First-principles data

Within SCAN+rVV10, TaNiSi4 in R-3m is found to have an enthalpy of formation of -0.18 eV atom⁻¹.
Within PBEsol, Rh3NiGa2 in Cmmm is found to have an enthalpy of formation of -0.47 eV atom⁻¹.
Within HSE06, Sr4Cd4SiGe3 in I4mm is found to have an enthalpy of formation of -0.45 eV atom⁻¹.
CaCoMnGe2 in I-4m2 was studied in r2SCAN (remark: doubtful), where its enthalpy of formation equals -0.40 eV atom⁻¹.
TaAu5 in C2/m was studied in r2SCAN, where its enthalpy of formation equals 0.02 eV atom⁻¹.
MgLaPd2 in R-3m was studied in MS-B86bl, where its enthalpy of formation equals -0.74 eV atom⁻¹.
Ti8CN in Fm-3m was studied in OFR2, where its enthalpy of formation equals -0.59 eV atom⁻¹.
Within MACE-MPA-0 (machine-learned potential), MgGaAsO in Pca21 is found to have an enthalpy of formation of -1.32 eV atom⁻¹.